Relaxed structures from a DFT study of Pt on In's site in In3AlAs4 (P-43m)

They can include metastable forms and reference structures, such as a clean host or a free molecule. Learned potentials proposed many of the starting structures, and made any amorphous part.

A periodic cell (Al6As24In17Pt, charge +1), relaxed in r2SCAN+rVV10:
48
Lattice="-5.9727 -5.9727 5.9727 -5.9727 5.9727 5.9727 -5.9727 0 -11.9455" pbc="T T T"
In -8.81 0.141 -8.996
As -7.263 1.651 -7.393
In -8.94 -2.967 -6.074
Al -11.857 -0.04 -6.002
Al -5.953 0.057 -5.927
In -8.968 3.009 -5.886
As -10.66 -4.373 -4.611
As -7.438 -1.42 -4.573
As -13.338 4.574 -4.57
As -13.165 -1.629 -4.526
As -10.518 1.399 -4.515
As -4.564 1.454 -4.469
Pt -11.874 -3.032 -2.988
In -5.984 -2.981 -2.998
In -14.821 -0.134 -3.006
In -9.064 -0.129 -2.96
In -2.99 -0.031 -2.995
In -11.944 3.003 -2.988
In -6.038 2.993 -2.928
As -13.36 1.397 -1.454
As -10.737 -1.576 -1.394
As -16.456 -1.445 -1.42
As -4.542 -1.447 -1.423
As -7.474 1.357 -1.436
As -10.554 4.58 -1.408
In -8.981 -3.005 0.049
Al -5.971 -0.007 -0.005
In -8.968 2.986 -0.019
Al -12.026 -0.01 0.073
As -7.404 -1.418 1.428
As -10.52 1.42 1.417
As -4.529 1.441 1.412
As -7.399 4.516 1.428
As -13.466 -1.364 1.539
In -5.904 -2.979 2.929
In -8.959 0.007 2.996
In -15.077 0.141 3.013
In -5.964 2.964 2.998
As -4.449 -1.362 4.443
As -7.383 -4.525 4.458
As -10.514 -1.424 4.557
As -7.388 1.395 4.586
As -13.394 1.455 4.556
Al -5.994 -5.95 5.887
In -8.932 -3.021 5.926
Al -11.951 -0.001 5.981
In -8.953 2.98 5.99
As -10.441 1.355 7.415

A periodic cell (Al6As24In17Pt, charge +1, atomic moments summing to 1.2 μB), relaxed in r2SCAN+rVV10:
48
Lattice="-5.9727 -5.9727 5.9727 -5.9727 5.9727 5.9727 -5.9727 0 -11.9455" pbc="T T T"
In -8.867 0.036 -8.99
As -7.232 1.503 -7.462
In -9.03 -2.973 -5.965
Al -11.872 0.032 -6.002
In -8.884 2.999 -5.983
Al -5.948 -0.016 -5.938
As -10.477 1.454 -4.556
As -10.685 -4.464 -4.474
As -13.174 -1.49 -4.485
As -7.443 -1.433 -4.545
As -4.563 1.442 -4.511
Pt -11.95 -2.982 -2.984
In -5.989 -2.991 -2.991
In -14.868 -0.036 -2.992
In -9.016 -0.038 -2.981
In -2.984 0 -2.988
In -11.942 2.991 -2.986
In -5.992 2.991 -2.94
As -10.719 -1.494 -1.488
As -16.445 -1.429 -1.424
As -4.549 -1.431 -1.441
As -7.436 1.393 -1.423
As -13.409 1.458 -1.415
As -10.522 4.523 -1.398
In -9.023 -2.998 -0.028
Al -12.019 0.031 0.03
Al -5.966 -0.002 -0.002
In -8.947 2.971 0.022
As -7.426 -1.437 1.393
As -10.519 1.413 1.433
As -4.516 1.431 1.428
As -7.392 4.537 1.442
As -13.402 -1.393 1.487
In -5.944 -2.984 2.937
In -15.018 0.037 3.018
In -8.956 -0.018 2.986
In -5.947 2.983 2.99
As -7.376 -4.531 4.51
As -4.515 -1.392 4.49
As -13.395 1.433 4.545
As -7.391 1.414 4.538
As -10.49 -1.433 4.579
In -8.967 2.97 5.945
Al -5.994 5.959 5.942
In -8.89 -2.998 5.995
Al -11.951 -0.003 5.979
As -10.476 1.393 7.392
As -7.392 4.52 7.371

A periodic cell (Al6As24In17Pt, charge +3), relaxed in r2SCAN+rVV10:
48
Lattice="-5.9727 -5.9727 5.9727 -5.9727 5.9727 5.9727 -5.9727 0 -11.9455" pbc="T T T"
As -7.288 1.56 -7.504
In -8.963 -2.936 -5.997
Al -11.866 0 -5.981
Al -5.894 0.027 -5.983
In -8.952 3.037 -5.95
As -7.388 -1.405 -4.586
As -10.493 1.428 -4.54
As -4.553 1.462 -4.517
As -10.645 -4.403 -4.43
As -13.234 -1.559 -4.449
Pt -11.949 -2.971 -2.977
In -8.946 -0.02 -3.023
In -2.985 -0.007 -2.99
In -11.939 2.998 -2.988
In -14.932 -0.022 -2.946
In -5.994 2.985 -2.941
As -10.657 -1.554 -1.52
As -16.503 -1.397 -1.379
As -4.541 -1.429 -1.443
As -13.389 1.437 -1.43
As -7.434 1.394 -1.42
As -10.51 4.53 -1.418
In -8.94 -3.046 0.001
Al -12.022 0.003 0.01
Al -5.975 -0.013 -0.012
Al -0.084 0.028 0.01
In -8.94 2.975 0.024
As -7.417 -1.433 1.4
As -10.504 1.384 1.398
As -4.576 1.435 1.443
As -7.394 4.54 1.446
As -13.398 -1.4 1.475
In -5.94 -2.995 2.933
In -2.95 0.03 2.922
In -11.918 2.986 2.944
In -8.955 -0.025 2.985
In -5.988 2.989 3.026
In -14.965 0.036 3.054
As -7.39 -4.509 4.513
As -4.521 -1.407 4.502
As -13.334 1.438 4.53
As -10.499 -1.429 4.57
As -7.398 1.383 4.572
In -8.971 2.97 5.94
In -8.976 -3.045 5.966
Al -11.943 -0.014 5.987
As -10.471 1.388 7.388
As -7.408 4.525 7.393

A periodic cell (Al6As24In17Pt, charge -1), relaxed in r2SCAN+rVV10:
48
Lattice="-5.9727 -5.9727 5.9727 -5.9727 5.9727 5.9727 -5.9727 0 -11.9455" pbc="T T T"
In -8.785 0.042 -8.939
As -7.127 1.449 -7.423
Al -11.87 0.063 -6.027
In -8.786 2.943 -6.005
In -9.111 -3.029 -5.924
Al -6.012 -0.077 -5.875
As -10.449 1.466 -4.565
As -10.768 -4.526 -4.504
As -13.061 -1.455 -4.517
As -7.511 -1.481 -4.484
As -4.576 1.414 -4.494
Pt -11.932 -2.994 -2.979
In -14.769 -0.069 -3.037
In -2.978 0 -2.978
In -11.934 2.969 -2.977
In -6.032 -2.999 -2.938
In -9.097 -0.068 -2.913
In -5.985 2.993 -2.924
As -16.361 -1.479 -1.467
As -10.811 -1.456 -1.438
As -4.549 -1.437 -1.424
As -7.429 1.38 -1.412
As -13.416 1.467 -1.385
As -10.533 4.51 -1.366
In -9.108 -2.955 -0.045
Al -5.946 0.005 0.023
In -8.941 2.963 0.028
Al -12 0.06 0.079
As -7.428 -1.448 1.395
As -4.44 1.421 1.423
As -7.379 4.535 1.443
As -13.402 -1.386 1.517
As -10.52 1.45 1.488
In -5.932 -2.983 2.943
In -15.085 0.042 2.985
In -8.946 -0.016 2.998
In -5.89 2.977 2.955
As -7.346 -4.561 4.509
As -4.496 -1.385 4.479
As -7.372 1.451 4.505
As -10.469 -1.445 4.6
As -13.456 1.422 4.57
Al -5.917 5.892 5.896
In -8.786 -2.958 6.033
Al -11.953 0.004 5.973
In -8.96 2.961 5.959
As -10.466 1.378 7.404
As -7.368 4.505 7.359

A periodic cell (Al6As24In17Pt, charge -1, atomic moments summing to 1.3 μB), relaxed in r2SCAN+rVV10:
48
Lattice="-5.9727 -5.9727 5.9727 -5.9727 5.9727 5.9727 -5.9727 0 -11.9455" pbc="T T T"
In -8.867 0.07 -8.95
As -7.24 1.586 -7.535
As -10.477 -1.391 -7.434
As -10.479 4.508 -7.422
In -9.013 -3.014 -5.973
Al -6.011 0.048 -5.996
In -8.893 2.946 -6.005
Al -11.926 -0.048 -5.933
As -10.656 -4.509 -4.564
As -7.457 -1.408 -4.561
As -10.496 1.431 -4.548
As -4.565 1.435 -4.532
As -13.195 -1.588 -4.425
Pt -11.732 -2.992 -2.984
In -6.012 -2.954 -2.987
In -14.842 -0.085 -3.02
In -2.994 0.002 -2.997
In -11.946 2.983 -2.994
In -5.999 2.992 -2.969
In -9.048 -0.062 -2.938
As -10.681 -1.456 -1.406
As -4.549 -1.427 -1.424
As -13.387 1.433 -1.428
As -7.433 1.406 -1.429
As -10.541 4.557 -1.419
In -9.019 -2.951 -0.014
Al -5.977 0.007 0.009
In -8.969 2.994 -0.007
Al -11.972 0.032 0.05
As -7.409 -1.429 1.43
As -4.516 1.425 1.414
As -7.398 4.531 1.435
As -13.411 -1.408 1.465
As -10.522 1.459 1.461
In -5.94 -2.981 2.977
In -8.964 0.002 3
In -15.028 0.055 2.953
In -5.953 2.955 2.986
As -7.397 -4.542 4.516
As -13.422 1.446 4.537
As -10.51 -1.437 4.568
As -7.392 1.402 4.571
Al -5.959 5.941 5.915
In -8.891 -2.963 6.01
Al -11.961 0.014 5.965
In -8.968 2.973 5.979
As -10.489 1.39 7.416
As -7.397 4.542 7.38

A periodic cell (Al6As24In17Pt, charge -3), relaxed in r2SCAN+rVV10:
48
Lattice="-5.9727 -5.9727 5.9727 -5.9727 5.9727 5.9727 -5.9727 0 -11.9455" pbc="T T T"
In -8.872 0.022 -8.851
As -7.207 1.517 -7.519
As -10.496 -1.435 -7.365
Al -6.042 -0.007 -5.98
In -8.86 2.873 -6.038
In -9.033 -3.09 -5.893
Al -11.965 -0.024 -5.931
As -13.22 -1.518 -4.455
As -7.453 -1.45 -4.52
As -10.491 1.42 -4.542
As -4.54 1.402 -4.548
As -13.357 4.541 -4.531
As -10.672 -4.472 -4.426
Pt -11.921 -2.953 -3.001
In -6.012 -2.982 -2.962
In -14.839 -0.057 -3.045
In -2.976 0.002 -2.975
In -11.933 2.955 -2.976
In -9.032 -0.061 -2.906
As -10.657 -1.524 -1.506
As -16.413 -1.455 -1.433
As -4.544 -1.432 -1.408
As -13.375 1.42 -1.409
As -7.381 1.422 -1.426
As -10.514 4.544 -1.419
In -9.029 -2.926 -0.046
Al -17.831 -0.018 0.023
Al -11.903 -0.028 -0.018
Al -5.954 0.019 0.041
In -8.955 2.979 -0.004
As -13.373 -1.445 1.412
As -7.4 -1.437 1.442
As -4.47 1.415 1.449
As -7.384 4.538 1.432
As -10.519 1.446 1.458
In -14.989 0.017 2.9
In -11.935 -2.983 2.972
In -5.962 -2.978 3.024
In -8.95 0.012 3.001
In -5.913 2.989 2.981
As -13.427 1.418 4.545
As -7.378 1.449 4.539
As -7.382 -4.572 4.571
As -10.505 -1.434 4.558
In -8.872 -2.93 6.036
Al -11.949 0.021 5.959
In -8.948 2.979 5.998
As -10.519 1.424 7.423

A periodic cell (Al6As24In17Pt, charge -2, atomic moments summing to 0.6 μB), relaxed in r2SCAN+rVV10:
48
Lattice="-5.9727 -5.9727 5.9727 -5.9727 5.9727 5.9727 -5.9727 0 -11.9455" pbc="T T T"
In -8.827 0.029 -8.901
As -7.183 1.474 -7.455
As -10.484 -1.407 -7.421
Al -11.923 0.021 -5.982
In -8.826 2.914 -6.015
In -9.071 -3.056 -5.915
Al -6.032 -0.045 -5.919
As -10.472 1.444 -4.553
As -13.344 4.524 -4.563
As -10.709 -4.503 -4.474
As -13.14 -1.486 -4.487
As -7.486 -1.468 -4.495
As -4.559 1.409 -4.52
Pt -11.931 -2.992 -2.981
In -14.801 -0.06 -3.047
In -2.976 0.003 -2.977
In -11.934 2.962 -2.976
In -5.975 2.992 -2.961
In -6.025 -2.992 -2.946
In -9.069 -0.063 -2.907
As -16.383 -1.468 -1.458
As -10.733 -1.487 -1.468
As -4.545 -1.434 -1.417
As -13.395 1.445 -1.397
As -7.407 1.402 -1.418
As -10.529 4.527 -1.387
In -9.072 -2.937 -0.045
Al -17.839 -0.05 -0.032
Al -11.95 0.019 0.033
Al -5.948 0.013 0.029
In -8.949 2.971 0.013
As -7.412 -1.442 1.416
As -4.45 1.418 1.431
As -7.381 4.536 1.437
As -13.387 -1.412 1.47
As -10.521 1.45 1.476
In -15.042 0.028 2.948
In -5.945 -2.981 2.981
In -8.948 -0.003 2.997
In -5.898 2.981 2.963
As -7.361 -4.567 4.538
As -7.374 1.451 4.516
As -10.486 -1.44 4.58
As -13.445 1.419 4.561
In -8.823 -2.94 6.032
Al -11.952 0.013 5.966
In -8.95 2.971 5.976
As -10.49 1.402 7.41

A periodic cell (Al6As24In17Pt, atomic moments summing to 0.6 μB), relaxed in r2SCAN+rVV10:
48
Lattice="-5.9727 -5.9727 5.9727 -5.9727 5.9727 5.9727 -5.9727 0 -11.9455" pbc="T T T"
In -8.818 0.058 -8.975
As -7.179 1.545 -7.499
In -9.049 -3 -5.964
Al -11.862 -0.005 -5.973
In -8.841 2.967 -5.989
Al -5.98 0 -5.942
As -10.72 -4.535 -4.564
As -10.461 1.448 -4.55
As -7.474 -1.43 -4.537
As -4.572 1.432 -4.5
As -13.114 -1.552 -4.447
Pt -11.738 -2.993 -2.978
In -6.016 -2.969 -2.964
In -14.808 -0.086 -3
In -2.99 -0.01 -2.989
In -11.939 2.978 -2.985
In -9.059 -0.064 -2.933
In -5.996 2.985 -2.923
As -16.413 -1.486 -1.454
As -10.763 -1.434 -1.389
As -4.546 -1.436 -1.42
As -13.398 1.449 -1.4
As -7.439 1.382 -1.407
As -10.537 4.525 -1.387
In -9.049 -2.97 -0.011
Al -5.962 -0.008 0.016
In -8.954 2.974 0.023
Al -12.005 0.07 0.104
As -7.419 -1.441 1.417
As -4.49 1.417 1.42
As -7.387 4.523 1.448
As -13.407 -1.393 1.515
As -10.513 1.452 1.49
In -5.928 -2.99 2.951
In -15.058 0.048 2.996
In -8.953 -0.018 3.012
In -5.934 2.946 2.981
As -7.37 -4.554 4.501
As -4.487 -1.383 4.481
As -10.481 -1.45 4.6
As -13.428 1.437 4.556
As -7.378 1.398 4.565
Al -5.964 5.896 5.882
In -8.842 -2.994 6.019
Al -11.955 -0.002 5.981
In -8.969 2.953 5.967
As -10.464 1.365 7.416
As -7.382 4.511 7.364

A periodic cell (Al6As24In17Pt, atomic moments summing to 1.9 μB), relaxed in r2SCAN+rVV10:
48
Lattice="-5.9727 -5.9727 5.9727 -5.9727 5.9727 5.9727 -5.9727 0 -11.9455" pbc="T T T"
In -8.922 0.026 -8.956
As -7.307 1.523 -7.496
As -10.501 -1.416 -7.41
In -8.986 -2.993 -5.953
Al -5.958 0.029 -5.998
In -8.926 2.978 -5.994
Al -11.958 -5.943 -5.945
Al -11.924 -0.022 -5.946
As -7.405 -1.411 -4.571
As -13.274 -1.523 -4.455
As -10.497 1.432 -4.547
As -4.543 1.442 -4.537
As -10.612 -4.444 -4.445
Pt -11.946 -2.979 -2.984
In -14.901 -0.033 -2.988
In -8.982 -0.034 -2.986
In -2.986 0 -2.987
In -11.941 2.987 -2.986
In -5.98 2.992 -2.976
As -10.615 -1.521 -1.519
As -16.481 -1.408 -1.4
As -4.546 -1.434 -1.437
As -13.387 1.436 -1.425
As -7.416 1.412 -1.436
As -10.509 4.542 -1.425
In -8.983 -2.986 -0.033
Al -11.963 -0.021 -0.026
Al -5.972 0.002 0.001
In -8.952 2.979 0.004
As -13.388 -1.414 1.439
As -7.413 -1.435 1.412
As -10.515 1.407 1.412
As -4.541 1.432 1.439
As -7.395 4.537 1.44
In -5.96 -2.983 2.974
In -14.965 0.029 2.984
In -8.956 -0.006 2.986
In -11.95 2.987 2.96
In -5.962 2.989 3.013
As -7.398 -4.532 4.536
As -13.371 1.432 4.535
As -10.503 -1.432 4.561
As -7.395 1.406 4.561
In -8.931 -2.986 6.001
Al -11.945 0.002 5.976
In -8.961 2.979 5.966
As -10.496 1.412 7.407
As -7.404 4.539 7.4

A periodic cell (Al6As24In17Pt, charge +2, atomic moments summing to 0.6 μB), relaxed in r2SCAN+rVV10:
48
Lattice="-5.9727 -5.9727 5.9727 -5.9727 5.9727 5.9727 -5.9727 0 -11.9455" pbc="T T T"
In -8.86 0.092 -9.019
As -7.277 1.61 -7.447
In -8.951 -2.947 -6.04
Al -11.859 -0.015 -5.999
Al -5.925 0.044 -5.954
In -8.966 3.028 -5.921
As -7.413 -1.412 -4.581
As -10.654 -4.38 -4.528
As -13.203 -1.587 -4.504
As -10.507 1.417 -4.529
As -4.563 1.463 -4.492
Pt -11.921 -2.99 -2.987
In -14.875 -0.078 -2.986
In -9.006 -0.074 -2.994
In -2.988 -0.018 -2.997
In -11.944 3.005 -2.99
In -6.026 2.995 -2.938
As -10.7 -1.562 -1.455
As -16.48 -1.419 -1.409
As -4.543 -1.434 -1.435
As -13.379 1.419 -1.449
As -7.458 1.379 -1.43
As -10.535 4.56 -1.415
In -8.961 -3.022 0.029
Al -12.028 0.003 0.038
Al -5.973 -0.006 -0.012
In -8.959 2.984 0
As -7.41 -1.42 1.412
As -10.518 1.408 1.405
As -4.55 1.442 1.42
As -7.398 4.53 1.432
As -13.438 -1.376 1.503
In -5.916 -2.98 2.925
In -8.96 -0.002 2.986
In -15.027 0.095 3.031
In -11.941 2.992 2.963
In -5.976 2.977 3.003
As -7.383 -4.513 4.476
As -4.48 -1.377 4.464
As -13.37 1.449 4.543
As -10.509 -1.422 4.558
As -7.392 1.392 4.573
Al -6.024 -5.944 5.925
In -8.955 -3.031 5.933
Al -11.949 -0.005 5.979
In -8.96 2.978 5.96
As -10.455 1.375 7.394
As -7.383 4.553 7.376

A periodic cell (Al12As48In35Pt, charge +1), relaxed in r2SCAN+rVV10:
96
Lattice="5.9727 11.9455 5.9727 5.9727 5.9727 -11.9455 -5.9727 11.9455 -5.9727" pbc="T T T"
As 1.235 19.524 -16.349
In 0.006 14.938 -14.933
In 2.907 17.995 -14.921
As 1.437 16.481 -13.365
As 4.533 19.356 -13.378
As 4.481 25.286 -13.392
In 2.925 20.888 -11.979
Al 5.946 23.886 -11.967
Al 5.902 6.028 -11.921
In 3.026 9.007 -11.935
Al 0 11.962 -11.944
In 3.011 14.941 -11.943
Al 0.059 17.869 -11.867
Al 5.967 17.928 -11.946
As 4.745 10.525 -10.538
As 1.452 13.37 -10.511
As -1.417 16.466 -10.49
As 4.552 16.504 -10.503
As 1.455 19.336 -10.466
As 4.506 22.459 -10.548
In 0.01 8.986 -8.957
Pt 5.765 8.986 -8.969
In 3.043 11.918 -8.981
In 8.866 11.894 -8.984
In -3.004 11.964 -8.954
In 5.985 14.949 -8.953
In 8.945 17.939 -8.971
In 5.967 20.921 -8.968
In 2.983 23.896 -8.963
In 3.07 6.047 -8.948
In 0.006 14.919 -8.912
In 3.022 17.923 -8.911
In 0.017 20.908 -8.938
As 7.223 10.351 -7.538
As 4.781 7.435 -7.396
As 1.458 10.532 -7.405
As -1.477 13.388 -7.358
As 4.545 13.386 -7.41
As 1.431 16.503 -7.374
As 7.409 16.514 -7.394
As 4.571 19.374 -7.368
As 1.436 22.476 -7.39
As 7.414 22.494 -7.404
As 4.544 25.329 -7.409
In 2.995 2.999 -5.977
Al 0.012 5.994 -5.995
In 3.05 8.969 -6.011
Al 5.921 11.909 -6
Al 0 11.963 -5.972
In 2.995 14.946 -5.957
In 8.943 14.93 -5.979
Al -0.005 17.935 -5.951
In 2.989 20.924 -5.954
In -3.061 14.974 -5.934
Al 6.009 17.947 -5.949
As 1.457 7.424 -4.58
As -1.483 10.583 -4.552
As 7.393 13.337 -4.583
As 4.548 10.513 -4.52
As 1.433 13.383 -4.543
As -1.444 16.495 -4.538
As 4.564 16.514 -4.542
As 10.509 16.488 -4.541
As 1.422 19.374 -4.521
As 7.449 19.393 -4.524
As 4.545 22.488 -4.531
In 0.001 3.012 -3.013
In 3.007 5.999 -2.998
In 0.007 9.023 -3.037
In 2.991 11.971 -2.975
In -0.006 14.938 -2.986
In 6.005 14.951 -3.007
In 2.989 17.934 -2.983
In -0.039 20.915 -2.964
As 1.43 4.575 -1.465
As -1.434 7.451 -1.498
As 4.549 7.413 -1.417
As 1.431 10.534 -1.429
As 4.57 13.402 -1.438
As 1.425 16.499 -1.438
As 7.452 16.534 -1.447
As 4.545 19.376 -1.434
As 1.393 22.514 -1.395
Al 0.02 6.055 -0.092
In 2.996 8.979 0
Al 5.979 11.961 -0.002
In 2.992 14.95 -0.014
In 2.971 20.929 -0.013
As 1.418 7.428 1.411
As 4.546 10.542 1.431
As 1.425 13.398 1.415
As 7.404 13.393 1.419
As 4.551 16.516 1.403
As 1.402 19.359 1.394
In 2.976 17.945 2.947
As 4.532 13.416 4.52

A periodic cell (Al12As48In35Pt, charge -1), relaxed in r2SCAN+rVV10:
96
Lattice="5.9727 11.9455 5.9727 5.9727 5.9727 -11.9455 -5.9727 11.9455 -5.9727" pbc="T T T"
As 1.157 19.381 -16.462
In 2.856 17.986 -14.989
In 0.011 14.931 -14.937
As 1.439 16.474 -13.365
As 4.442 19.374 -13.389
As 4.476 25.273 -13.39
Al 5.9 17.954 -11.96
In 2.844 20.959 -11.999
Al 5.945 23.889 -11.953
In 3.131 9.013 -11.884
Al 0.037 11.937 -11.935
In -2.964 14.935 -11.945
In 2.994 14.923 -11.946
Al 0.036 17.871 -11.891
As 4.815 10.496 -10.48
As 1.477 13.337 -10.488
As 7.384 13.41 -10.524
As -1.407 16.456 -10.481
As 4.52 16.507 -10.503
As 1.435 19.342 -10.476
As 7.363 19.368 -10.54
As 4.505 22.452 -10.543
In 0.065 8.966 -8.951
Pt 5.987 8.964 -8.96
In -2.974 11.935 -8.962
In 3.123 11.887 -8.991
In 8.928 17.943 -8.982
In 3.15 6.052 -8.92
In 8.8 11.882 -8.919
In 0.007 14.882 -8.922
In 5.962 14.955 -8.948
In 2.99 17.933 -8.91
In 5.968 20.932 -8.95
In 2.999 23.897 -8.947
As 4.833 7.449 -7.43
As 1.507 10.52 -7.4
As 7.118 10.494 -7.419
As -1.466 13.367 -7.354
As 4.534 13.412 -7.373
As 1.397 16.5 -7.376
As 7.406 16.507 -7.393
As 4.57 19.359 -7.364
As 1.435 22.468 -7.385
As 7.452 22.452 -7.377
As 4.572 25.311 -7.39
Al 0.04 5.995 -5.971
In 3.132 8.933 -6.038
In -2.974 8.959 -5.984
Al 0.024 11.939 -5.986
In 8.95 14.927 -5.967
In 2.977 14.966 -5.951
Al -0.066 17.902 -5.952
Al 5.944 12.007 -5.902
In -3.12 14.886 -5.915
Al 6.028 17.951 -5.934
In 2.985 20.905 -5.948
As 1.48 7.446 -4.579
As -1.463 10.57 -4.558
As 10.527 16.471 -4.565
As 1.404 19.326 -4.551
As 4.53 10.545 -4.5
As 1.409 13.4 -4.534
As 7.405 13.408 -4.496
As -1.529 16.481 -4.53
As 4.563 16.522 -4.531
As 7.503 19.372 -4.524
As 4.574 22.454 -4.534
In 0.005 2.992 -2.996
In -2.983 5.981 -2.998
In 2.994 5.98 -3.001
In 0.008 9.009 -3.038
In 5.968 8.968 -2.97
In 2.966 11.981 -2.964
In -0.064 14.94 -2.987
In 2.985 17.935 -2.974
In -0.049 20.862 -2.998
In 6.006 14.997 -2.948
As 1.433 4.561 -1.453
As -1.419 7.442 -1.479
As 1.425 22.416 -1.474
As 4.521 7.419 -1.418
As 1.391 10.557 -1.42
As 4.557 13.407 -1.422
As 1.406 16.492 -1.441
As 7.481 16.555 -1.425
As 4.573 19.358 -1.433
Al 0.015 6.029 -0.057
Al -0.012 23.84 -0.064
In 2.965 8.993 -0.001
Al 5.977 11.959 0.005
In 2.978 14.953 -0.001
As 4.537 10.535 1.425
As 7.417 13.378 1.425
As 4.561 16.507 1.412
As 1.424 19.341 1.408
As 4.54 13.367 4.512

A periodic cell (Al12As48In35Pt, atomic moments summing to 0.6 μB), relaxed in r2SCAN+rVV10:
96
Lattice="5.9727 11.9455 5.9727 5.9727 5.9727 -11.9455 -5.9727 11.9455 -5.9727" pbc="T T T"
As 1.203 19.343 -16.496
In 2.897 17.963 -14.969
As 1.44 16.47 -13.374
As 4.469 19.373 -13.389
As 4.493 25.279 -13.377
In -2.96 14.937 -11.95
Al 0.048 17.928 -11.952
Al 5.916 17.947 -11.956
In 2.898 20.945 -11.97
In 3.098 8.966 -11.895
Al 0.037 11.929 -11.936
In 3.002 14.919 -11.944
Al 5.961 23.888 -11.946
As 1.483 13.332 -10.495
As 7.391 13.395 -10.51
As -1.396 16.494 -10.528
As 4.528 16.503 -10.508
As 1.429 19.354 -10.487
As 7.372 19.368 -10.54
As 4.523 22.463 -10.524
As 4.765 10.411 -10.406
In 3.11 6.045 -8.964
In 0.038 8.962 -8.954
Pt 6.166 8.96 -8.961
In 3.093 11.89 -8.952
In 0.013 14.905 -8.952
In 5.98 26.871 -8.967
In 8.85 11.894 -8.928
In 5.96 14.948 -8.949
In 2.984 17.927 -8.931
In 5.979 20.92 -8.944
In 2.998 23.898 -8.939
As 4.78 7.524 -7.511
As 1.468 10.519 -7.395
As 7.169 10.515 -7.383
As -1.457 13.368 -7.38
As 4.536 13.407 -7.37
As 1.4 16.499 -7.388
As 7.401 16.501 -7.401
As 4.556 19.355 -7.382
As 1.433 22.466 -7.388
As 7.463 22.45 -7.374
As 4.578 25.311 -7.387
Al 0.04 5.995 -5.978
In 3.096 8.967 -6.026
Al 0.009 11.945 -5.974
In 8.943 14.926 -5.974
In 2.969 14.96 -5.954
Al -0.051 17.902 -5.957
Al 6 17.936 -5.956
In 2.982 20.902 -5.957
Al 5.938 12.018 -5.887
In -3.073 14.897 -5.937
As 1.481 7.438 -4.575
As 10.525 16.467 -4.568
As 1.41 19.324 -4.554
As -1.454 10.544 -4.547
As 4.531 10.544 -4.5
As 1.412 13.391 -4.534
As 7.41 13.409 -4.492
As -1.502 16.475 -4.529
As 4.554 16.513 -4.537
As 7.455 19.361 -4.537
As 4.566 22.453 -4.542
In -2.967 5.976 -2.995
In 3.002 5.976 -3.002
In 0.012 8.979 -3.004
In 5.965 8.968 -2.967
In 2.967 11.978 -2.96
In -0.037 14.941 -2.981
In 6.002 14.997 -2.954
In 2.985 17.93 -2.979
In -0.044 20.86 -3.007
In 2.992 23.88 -3.001
As 1.438 4.544 -1.453
As 1.43 22.41 -1.48
As -1.405 7.391 -1.428
As 4.526 7.409 -1.419
As 1.398 10.544 -1.414
As 4.559 13.407 -1.424
As 1.417 16.494 -1.434
As 7.482 16.555 -1.43
As 4.565 19.352 -1.433
Al -0.024 23.819 -0.085
Al 0.038 5.963 0.003
In 2.97 8.978 -0.001
Al 5.975 11.955 -0.001
In 2.987 14.951 -0.001
In 2.995 20.899 -0.01
As 4.538 10.527 1.422
As 7.417 13.38 1.416
As 4.57 16.506 1.41
As 1.433 19.34 1.42
In 2.954 11.957 2.955
In 5.978 14.93 2.969
As 4.54 13.358 4.503

A periodic cell (Al12As48In35Pt, charge +2, atomic moments summing to 0.6 μB), relaxed in r2SCAN+rVV10:
96
Lattice="5.9727 11.9455 5.9727 5.9727 5.9727 -11.9455 -5.9727 11.9455 -5.9727" pbc="T T T"
As 1.265 19.465 -16.419
In 2.936 17.973 -14.921
As 1.429 16.484 -13.381
As 4.534 19.361 -13.379
As 4.5 25.292 -13.377
In -2.974 14.942 -11.959
In 3.012 8.958 -11.95
Al 0.004 11.946 -11.945
In 3.006 14.936 -11.943
Al 0.054 17.931 -11.936
Al 5.967 17.93 -11.943
In 2.961 20.893 -11.95
As 1.457 13.357 -10.515
As 7.392 13.39 -10.514
As -1.412 16.503 -10.535
As 4.544 16.504 -10.512
As 1.435 19.356 -10.485
As 4.525 22.473 -10.529
As 4.696 10.422 -10.448
In 3.041 6.026 -8.984
In -0.007 8.972 -8.965
Pt 5.962 8.971 -8.963
In 8.903 11.911 -8.975
In 5.972 14.95 -8.952
In 5.974 20.909 -8.962
In 2.983 23.897 -8.953
In 5.973 26.875 -8.969
In 3.028 11.92 -8.944
In 0.009 14.934 -8.947
In 3.004 17.922 -8.933
In 0.003 20.913 -8.933
As 4.705 7.52 -7.474
As 7.24 10.407 -7.475
As 1.426 10.522 -7.405
As -1.463 13.38 -7.391
As 4.543 13.388 -7.4
As 1.421 16.502 -7.389
As 7.404 16.508 -7.402
As 4.554 19.365 -7.386
As 1.432 22.471 -7.392
As 7.425 22.484 -7.403
As 4.554 25.323 -7.406
Al 0.01 5.991 -6
In 3.013 8.995 -5.985
Al 5.919 11.945 -5.956
Al -0.008 11.964 -5.968
In 2.979 14.945 -5.961
In 8.941 14.932 -5.983
In -3.016 14.965 -5.962
Al -0.006 17.933 -5.956
Al 5.982 17.93 -5.97
Al 11.89 17.93 -5.994
In 2.984 20.915 -5.965
As 1.444 7.417 -4.569
As 7.405 13.358 -4.56
As 10.515 16.485 -4.551
As 4.537 10.519 -4.513
As -1.47 10.553 -4.546
As 1.426 13.38 -4.543
As -1.44 16.488 -4.535
As 4.551 16.504 -4.548
As 1.425 19.362 -4.532
As 7.417 19.373 -4.541
As 4.543 22.475 -4.543
In 3.007 5.995 -3
In 0.002 8.99 -2.996
In 2.981 11.975 -2.97
In 0.003 14.941 -2.981
In 5.991 14.954 -3.006
In 2.985 17.929 -2.989
In -0.033 20.901 -2.982
In 2.97 23.897 -2.999
As 1.433 4.549 -1.462
As -1.422 7.394 -1.432
As 4.54 7.407 -1.416
As 1.426 10.527 -1.421
As 4.565 13.4 -1.436
As 1.43 16.499 -1.435
As 7.447 16.526 -1.449
As 4.543 19.363 -1.438
As 1.411 22.478 -1.425
Al 0.046 5.979 -0.02
In 2.995 8.975 0.006
Al 5.978 11.959 -0.007
In 2.992 14.947 -0.014
Al -0.008 17.914 -0.012
In 2.977 20.915 -0.015
As 4.549 10.536 1.429
As 1.426 13.395 1.415
As 7.407 13.391 1.412
As 4.557 16.508 1.4
As 1.42 19.353 1.411
In 2.968 11.953 2.965
In 5.972 14.944 2.952
In 2.996 17.932 2.957
As 4.539 13.394 4.51
